Simulation summary

DFT (LDA) run on ZrO2 (polar orthorhombic, No. 29) doped with Ga and Nb on 3.12% and 3.12% of the cation sites respectively, fully relaxed, single Zr30GaNbO64 SQS (remark: not checked against measurements) finished: Hill bulk modulus = 216 GPa, Hill shear modulus = 106 GPa
DFT-PBEsol run on polar orthorhombic (Pca21) ZrO2 with Y on 6.25% of the cation sites, Ti on 3.12% of the cation sites and compensating vacancies on 1.56% of the O sites, stress-free, one quasi-random Zr29Y2TiO63 cell (remark: not checked against measurements; uncertain, as one strain is very soft) finished: Hill bulk modulus = 202 GPa, Hill shear modulus = 94 GPa
DFT-HSE06 run on Hf0.5Zr0.5O2 (polar orthorhombic, No. 29) doped with Lu and Nb on 12.5% and 12.5% of the cation sites respectively, fully relaxed, single Hf12Zr12Lu4Nb4O64 SQS (remark: not checked against measurements) finished: Hill bulk modulus = 182 GPa, Hill shear modulus = 103 GPa
DFT (LDA) run on polar Pca2₁ phase of HfO2 with 25 cat.% Zr, fully relaxed, single Hf24Zr8O64 SQS (remark: not checked against measurements) finished: Hill bulk modulus = 236 GPa, Hill shear modulus = 118 GPa
r2SCAN+rVV10 run on monoclinic (P21/c) Hf0.5Zr0.5O2 with Y on 12.5% of the cation sites, Ti on 6.25% of the cation sites and compensating vacancies on 3.12% of the O sites, stress-free, one quasi-random Hf13Zr13Y4Ti2O62 cell (remark: not checked against measurements) finished: Hill bulk modulus = 158 GPa, Hill shear modulus = 87 GPa
r2SCAN+rVV10 run on polar orthorhombic (Pca21) HfO2 with Si on 6.25% of the cation sites, with the dopants filling adjacent cation planes in turn, normal to the polar phase's c axis, stress-free, Hf30Si2O64 cell (remark: not checked against measurements; uncertain, as one strain is very soft) finished: Hill bulk modulus = 206 GPa, Hill shear modulus = 97 GPa
DFT-HSE06 run on cadmium-doped Hf0.5Zr0.5O2 in the polar Pca2_1 phase, Cd on 9.38% of cation sites with compensating V_O on 4.69% of O sites, fully relaxed, single Zr15Hf14Cd3O61 SQS (remark: not checked against measurements; the polar phase is strongly distorted; a more distorted form of the stress-free polar phase is lower) finished: Hill bulk modulus = 191 GPa, Hill shear modulus = 73 GPa
r2SCAN+rVV10 run on P42/nmc tetragonal HfO2 containing 6.25% indium and 6.25% tantalum on the metal sites, fully relaxed, single Hf28In2Ta2O64 SQS (remark: not checked against measurements; the tetragonal cell is distorted, and is tetragonal only on average) finished: Hill bulk modulus = 201 GPa, Hill shear modulus = 43 GPa